{"compound": "Sc5Ru3", "space_group": "P6_3/mcm", "system": "(0001) slab", "method": "r2SCAN meta-GGA", "remark": "on (0001), next to Ru and Sc", "DFT-r2SCAN energy of side-by-side CH4 dissociation products [eV]": -0.81}
{"compound": "SrMnGe", "space_group": "P4/nmm", "system": "(001) slab", "method": "r2SCAN meta-GGA", "remark": "on (001), C next to Sr, H to Ge", "DFT-r2SCAN energy of side-by-side CH4 dissociation products [eV]": 0.88}
{"compound": "NbGa2Al", "space_group": "I-4m2", "system": "(112) surface", "method": "r2SCAN meta-GGA", "remark": "on (112), C next to Ga and Nb, H to Al and Nb", "DFT-r2SCAN energy of side-by-side CH4 dissociation products [eV]": 0.25}
{"compound": "Ti2Nb3Al2Si2", "space_group": "Pnma", "system": "(101) slab", "method": "r2SCAN meta-GGA", "remark": "on (101), C next to Nb and Ti, H to Al and Nb", "DFT-r2SCAN energy of side-by-side CH4 dissociation products [eV]": -0.70}
{"compound": "Sc2Nb3Al2Si2", "space_group": "Pnma", "system": "(101) slab", "method": "r2SCAN meta-GGA", "remark": "on (101), C next to Nb and Sc, H to Al and Nb", "DFT-r2SCAN energy of side-by-side CH4 dissociation products [eV]": -0.63}
{"compound": "Rh3Ge2", "space_group": "P-3m1", "system": "(0001) slab", "method": "r2SCAN meta-GGA", "remark": "on (0001), nearest to Rh", "DFT-r2SCAN energy of side-by-side CH4 dissociation products [eV]": 0.78}
{"compound": "Co2NiPt3", "space_group": "Cmmm", "system": "(131) slab", "method": "r2SCAN meta-GGA", "remark": "on (131), nearest to Pt", "DFT-r2SCAN energy of side-by-side CH4 dissociation products [eV]": 0.14}
{"compound": "Sr5N3", "space_group": "C2/m", "system": "(100) slab", "method": "r2SCAN meta-GGA", "remark": "on (100), C next to Sr, H to N", "DFT-r2SCAN energy of side-by-side CH4 dissociation products [eV]": -1.24}
{"compound": "NdNiGe", "space_group": "I4_1md", "system": "(112) slab", "method": "r2SCAN meta-GGA", "remark": "on the Ni side of (112), nearest to Ni", "DFT-r2SCAN energy of side-by-side CH4 dissociation products [eV]": -0.54}
{"compound": "SmIrIn", "space_group": "P-62m", "system": "(11-21) surface", "method": "r2SCAN meta-GGA", "remark": "on the IrIn side of (11−21), nearest to Ir", "DFT-r2SCAN energy of side-by-side CH4 dissociation products [eV]": 0.16}
{"compound": "YZr2", "space_group": "P6/mmm", "system": "(10-11) slab", "method": "r2SCAN meta-GGA", "remark": "on (10−11), next to Y and Zr", "DFT-r2SCAN energy of side-by-side CH4 dissociation products [eV]": -1.49}
{"compound": "PdPtGa", "space_group": "Pnma", "system": "(210) slab", "method": "r2SCAN meta-GGA", "remark": "on (210), nearest to Pt", "DFT-r2SCAN energy of side-by-side CH4 dissociation products [eV]": 0.25}